DFT results

Q: What does HSE06 give for YZrO2N (space group P-3m1)?
A: The calculated minimum direct band gap is 3.25 eV.

Task: estimate the r²SCAN result for tetragonal Ba2Pt4Si (space group I-4m2, no. 119).
Answer: net magnetic moment μ 0.0 Bohr magnetons per atom

Task: estimate the r²SCAN+U result for BiNiReO6 (space group P-1).
Answer: volume per atom 15 Å³ per atom

Task: estimate the HSE06 result for hexagonal AsCsO6Te (space group P6322, no. 182).
Answer: calculated minimum direct band gap 5.08 eV

Task: estimate the TASK result for paraelectric Al2BaO4.
Answer: calculated direct–fundamental bandgap difference (TASK) 0.14 eV

Task: estimate the HSE06 result for tetragonal LiNaO (space group P4/nmm, no. 129).
Answer: calculated minimum direct band gap 5.10 eV

Task: estimate the r²SCAN result for CsCaCl3 (space group P63/mmc).
Answer: electronic dielectric permittivity εel (r2SCAN meta-GGA) 2.62

Task: estimate the r²SCAN+rVV10 result for tetragonal AuLaNa2O3 (space group P4/mmm, no. 123).
Answer: net magnetic moment μ 0.0 Bohr magnetons per atom

Q: What does r²SCAN+D4 give for trigonal Ge2Te (space group P-3m1, no. 164)?
A: The ρ_calc is 5.73 g/cm^3, the decomposition energy ΔEd (compound minus competing phases) is 91 meV per atom and the N(EF) is 0.10 per eV per atom.

Task: estimate the G0W0@r²SCAN, before the exciton result for monoclinic C2Li2O4 (space group C2/m, no. 12).
Answer: calculated G0W0 band gap without excitonic effects 6.71 eV

Task: estimate the r²SCAN+U result for Cs2CeCuF6 (space group Fm-3m).
Answer: calculated minimum direct band gap 1.59 eV

Task: estimate the PBE result for tetragonal GaIr2Li4Pb (space group I-42d, no. 122).
Answer: net magnetic moment μ 0.0 Bohr magnetons per atom

Q: What does r²SCAN give for Ta2CoNi2 (space group I4/mmm)?
A: The ρ_calc is 13.20 g/cm^3, the cohesive energy per atom is 6.25 eV atom⁻¹ and the N(EF) is 0.51 per eV per atom.

Q: What does HSE06 give for PH4Cl (space group P4/nmm)?
A: The calculated band gap is 5.8 eV.

Q: What does r²SCAN+rVV10 give for orthorhombic Cl2Cu (space group Pca21, no. 29)?
A: The calculated band gap is 0.9 eV.

Task: estimate the PBE result for orthorhombic K2Ni3Se4 (space group Fddd, no. 70).
Answer: calculated band gap 0.4 eV

Q: What does r²SCAN give for tetragonal HfPtRh (space group P4/nmm, no. 129)?
A: The volume per atom is 17 Å³ per atom.

Task: estimate the PBE result for tetragonal Ga2IrZn (space group P42/mnm, no. 136) (spin-unpolarized).
Answer: ρ_calc 9.11 g/cm^3, cohesive energy per atom 3.81 eV atom⁻¹ and N(EF) 0.08 per eV per atom

Q: What does r²SCAN give for triclinic GaNiO6Pr2 (space group P-1, no. 2)?
A: The ρ_calc is 7.35 g/cm^3.

Task: estimate the r²SCAN result for AlVO4 (space group Pnnm).
Answer: formation energy from the elements -2.8 eV atom⁻¹

Q: What does PBE give for BiMgO2I (space group P4mm)?
A: The formation energy from the elements is -1.6 eV atom⁻¹.

Task: estimate the r²SCAN result for trigonal CN4Th2 (space group P-3m1, no. 164).
Answer: net magnetic moment μ 0.0 Bohr magnetons per atom

Task: estimate the r²SCAN+U result for EuCr2O4 (space group P21/m).
Answer: calculated minimum direct band gap 0.64 eV

Q: What does r²SCAN give for hexagonal B3P5W (space group P63mc, no. 186)?
A: The calculated hydrostatic band-gap deformation potential (∂Eg/∂ ln V) is 0.56 eV, the dE_g/dP is -3.4 meV per GPa and the calculated volume deformation potential of the minimum direct band gap is -1.67 eV.